{"formula": "InGaZnO4", "sg": "P2/m", "case": "N on O's site next to Zn on Ga's site, with its cations ordered, on the O site with 2 Ga + 2 Zn neighbours at a mean 2.03 Å, net spin 1 μB at charge -1 and 0 μB at charge -2", "xc": "HSE06 hybrid DFT", "remark": "the pair isn't bound at some charges; such values missed their lab check", "relaxation energy in charge state -1, from the equilibrium geometry of charge state -2 [eV]": 1.08, "mean number of phonons emitted (Huang–Rhys factor) on relaxing in charge state -1 from the charge -2 geometry": 48, "effective phonon energy ħΩ in charge state -1, along the -1/-2 configuration coordinate [meV]": 18, "relaxation energy in charge state -2, from the equilibrium geometry of charge state -1 [eV]": 1.23, "mean number of phonons emitted (Huang–Rhys factor) on relaxing in charge state -2 from the charge -1 geometry": 47, "effective phonon energy ħΩ in charge state -2, along the -1/-2 configuration coordinate [meV]": 23}
{"formula": "zinc-blende SiGe", "sg": "F-43m", "case": "interstitial H next to interstitial O, an ordered alloy, net spin 1 μB at charge 0 and 0 μB at charge -1", "xc": "DD-r2SCAN", "remark": "one charge is never the lowest (negative U); from an extrapolated curve; such values missed their lab check", "relaxation energy in charge state 0, from the equilibrium geometry of charge state -1 [eV]": 0.35, "mean number of phonons emitted (Huang–Rhys factor) on relaxing in charge state 0 from the charge -1 geometry": 22}
{"formula": "HfSiO4", "sg": "I41/amd", "case": "N on O's site, net spin 0 μB at charge +1 and 1 μB at charge 0", "xc": "HSE06 hybrid DFT", "remark": "one charge is never the lowest (negative U); the same atoms are lower as another defect; the spin is unsure; a lower electronic state was found; such values missed their lab check", "relaxation energy in charge state +1, from the equilibrium geometry of charge state 0 [eV]": 2.07, "relaxation energy in charge state 0, from the equilibrium geometry of charge state +1 [eV]": 4.91}
{"formula": "wurtzite GaN", "sg": "P63mc", "case": "P on N's site next to interstitial F, net spin 1 μB at charge 0 and 0 μB at charge -1", "xc": "DD-r2SCAN", "remark": "one charge is never the lowest (negative U); such values missed their lab check", "relaxation energy in charge state 0, from the equilibrium geometry of charge state -1 [eV]": 0.70, "mean number of phonons emitted (Huang–Rhys factor) on relaxing in charge state 0 from the charge -1 geometry": 18, "effective phonon energy ħΩ in charge state 0, along the 0/-1 configuration coordinate [meV]": 33, "relaxation energy in charge state -1, from the equilibrium geometry of charge state 0 [eV]": 0.99, "mean number of phonons emitted (Huang–Rhys factor) on relaxing in charge state -1 from the charge 0 geometry": 23, "effective phonon energy ħΩ in charge state -1, along the 0/-1 configuration coordinate [meV]": 40}
{"formula": "ordered Hf0.5Zr0.5O2", "sg": "Pc", "case": "Al-on-Zr substitution, M_tot = 1 μ_B at q = 0, M_tot = 0 μ_B at q = -1", "xc": "DD-r2SCAN", "remark": "the same atoms are lower as another defect; such values missed their lab check", "relaxation energy in charge state 0, from the equilibrium geometry of charge state -1 [eV]": 1.37, "mean number of phonons emitted (Huang–Rhys factor) on relaxing in charge state 0 from the charge -1 geometry": 40, "effective phonon energy ħΩ in charge state 0, along the 0/-1 configuration coordinate [meV]": 30, "relaxation energy in charge state -1, from the equilibrium geometry of charge state 0 [eV]": 1.55, "mean number of phonons emitted (Huang–Rhys factor) on relaxing in charge state -1 from the charge 0 geometry": 41, "effective phonon energy ħΩ in charge state -1, along the 0/-1 configuration coordinate [meV]": 34}
{"formula": "diamond-cubic germanium", "sg": "Fd-3m", "case": "P-P pair (P_Ge–P_Ge), M_tot = 0 μ_B at q = +2, M_tot = 1 μ_B at q = +1", "xc": "r2SCAN meta-GGA", "remark": "the pair isn't bound at some charges; one charge would lose its carrier to a band; from an extrapolated curve; such values missed their lab check", "relaxation energy in charge state +1, from the equilibrium geometry of charge state +2 [eV]": 0.29, "mean number of phonons emitted (Huang–Rhys factor) on relaxing in charge state +1 from the charge +2 geometry": 20}
{"formula": "α-aluminum(III) oxide", "case": "Te-on-O substitution, M_tot = 0 μ_B at q = +4, M_tot = 1 μ_B at q = +3", "xc": "HSE06 hybrid DFT", "remark": "it has rearranged away from the named sites; one charge is never the lowest (negative U); an unsure charge correction; such values missed their lab check", "relaxation energy in charge state +4, from the equilibrium geometry of charge state +3 [eV]": 1.54, "mean number of phonons emitted (Huang–Rhys factor) on relaxing in charge state +4 from the charge +3 geometry": 37, "effective phonon energy ħΩ in charge state +4, along the +4/+3 configuration coordinate [meV]": 34, "relaxation energy in charge state +3, from the equilibrium geometry of charge state +4 [eV]": 1.60, "mean number of phonons emitted (Huang–Rhys factor) on relaxing in charge state +3 from the charge +4 geometry": 39, "effective phonon energy ħΩ in charge state +3, along the +4/+3 configuration coordinate [meV]": 34}
{"formula": "wurtzite AlN", "sg": "P63mc", "case": "interstitial O, net spin 1 μB at charge +1 and 0 μB at charge 0", "xc": "HISS", "remark": "the same atoms are lower as another defect; such values missed their lab check", "relaxation energy in charge state +1, from the equilibrium geometry of charge state 0 [eV]": 1.66, "mean number of phonons emitted (Huang–Rhys factor) on relaxing in charge state +1 from the charge 0 geometry": 36, "effective phonon energy ħΩ in charge state +1, along the +1/0 configuration coordinate [meV]": 43, "relaxation energy in charge state 0, from the equilibrium geometry of charge state +1 [eV]": 1.40, "mean number of phonons emitted (Huang–Rhys factor) on relaxing in charge state 0 from the charge +1 geometry": 24, "effective phonon energy ħΩ in charge state 0, along the +1/0 configuration coordinate [meV]": 53}
{"formula": "monoclinic hafnium(IV) oxide", "case": "H-O pair (H_i–O_i), spin-polarized, total moment 0 μB at charge state +1 and 1 μB at charge state 0, not the lowest-energy structure but a metastable one at charge state 0", "xc": "HSE06 hybrid DFT", "remark": "a lower electronic state was found; one charge is never the lowest (negative U); such values missed their lab check", "relaxation energy in charge state +1, from the equilibrium geometry of charge state 0 [eV]": 2.80, "mean number of phonons emitted (Huang–Rhys factor) on relaxing in charge state +1 from the charge 0 geometry": 57, "effective phonon energy ħΩ in charge state +1, along the +1/0 configuration coordinate [meV]": 47, "effective phonon energy ħΩ in charge state 0, along the +1/0 configuration coordinate [meV]": 32}
{"formula": "monoclinic ZrO2", "sg": "P21/c", "case": "Mg on Zr's site, net spin 1 μB at charge -1 and 0 μB at charge -2", "xc": "DD-r2SCAN", "remark": "one charge is never the lowest (negative U); from an extrapolated curve; such values missed their lab check", "relaxation energy in charge state -1, from the equilibrium geometry of charge state -2 [eV]": 1.32, "mean number of phonons emitted (Huang–Rhys factor) on relaxing in charge state -1 from the charge -2 geometry": 31}
{"formula": "3C-SiC", "sg": "F-43m", "case": "Mn on Si's site, net spin 2 μB at charge +1 and 3 μB at charge 0", "xc": "HSE06 hybrid DFT", "remark": "such values missed their lab check", "relaxation energy in charge state +1, from the equilibrium geometry of charge state 0 [eV]": 0.35, "mean number of phonons emitted (Huang–Rhys factor) on relaxing in charge state +1 from the charge 0 geometry": 5.4, "effective phonon energy ħΩ in charge state +1, along the +1/0 configuration coordinate [meV]": 57, "relaxation energy in charge state 0, from the equilibrium geometry of charge state +1 [eV]": 0.40, "mean number of phonons emitted (Huang–Rhys factor) on relaxing in charge state 0 from the charge +1 geometry": 5.8, "effective phonon energy ħΩ in charge state 0, along the +1/0 configuration coordinate [meV]": 61}
{"formula": "A-lanthanum sesquioxide", "case": "C-on-La substitution, spin-polarized, total moment 1 μB at charge state -2 and 2 μB at charge state -3, not the lowest-energy structure but a metastable one at charge state -3", "xc": "HSE06 hybrid DFT", "remark": "it has rearranged away from the named sites; one charge is never the lowest (negative U); the same atoms are lower as another defect; from an extrapolated curve; such values missed their lab check", "relaxation energy in charge state -3, from the equilibrium geometry of charge state -2 [eV]": 0.88, "mean number of phonons emitted (Huang–Rhys factor) on relaxing in charge state -3 from the charge -2 geometry": 30}
{"formula": "zinc-blende CdTe", "sg": "F-43m", "case": "vacancy of Cd, net spin 0 μB at charge 0 and 1 μB at charge -1", "xc": "HSE06 hybrid DFT", "remark": "one charge is never the lowest (negative U); from an extrapolated curve; such values missed their lab check", "relaxation energy in charge state 0, from the equilibrium geometry of charge state -1 [eV]": 0.97, "relaxation energy in charge state -1, from the equilibrium geometry of charge state 0 [eV]": 1.43}
{"formula": "CaF2 (calcium difluoride)", "sg": "Fm-3m", "case": "H interstitial, M_tot = 0 μ_B at q = +1, M_tot = 1 μ_B at q = 0", "xc": "r2SCAN meta-GGA", "remark": "one charge is never the lowest (negative U); from an extrapolated curve; such values missed their lab check", "relaxation energy in charge state 0, from the equilibrium geometry of charge state +1 [eV]": 6.21}
{"formula": "elemental silicon-I", "case": "Pt-F pair (Pt_Si–F_i), spin-polarized, total moment 1 μB at charge state 0 and 0 μB at charge state -1, not the lowest-energy structure but a metastable one at charge state 0", "xc": "HISS", "remark": "such values missed their lab check", "relaxation energy in charge state 0, from the equilibrium geometry of charge state -1 [eV]": 0.15, "mean number of phonons emitted (Huang–Rhys factor) on relaxing in charge state 0 from the charge -1 geometry": 8.2, "effective phonon energy ħΩ in charge state 0, along the 0/-1 configuration coordinate [meV]": 18, "relaxation energy in charge state -1, from the equilibrium geometry of charge state 0 [eV]": 0.16, "mean number of phonons emitted (Huang–Rhys factor) on relaxing in charge state -1 from the charge 0 geometry": 8.5, "effective phonon energy ħΩ in charge state -1, along the 0/-1 configuration coordinate [meV]": 19}
{"formula": "zinc-blende ZnSe", "sg": "F-43m", "case": "vacancy of Zn, net spin 0 μB at charge 0 and 1 μB at charge -1, in a metastable form at charge -1", "xc": "HSE06 hybrid DFT", "remark": "from an extrapolated curve; such values missed their lab check", "relaxation energy in charge state 0, from the equilibrium geometry of charge state -1 [eV]": 0.88}